Computed values

DFT-HSE06 predicts that tetragonal LiErO$_2$(0 0 1) surface (t$_{film}$ = 7.8 Å) has a magnetic moment of 0.75 μB per atom.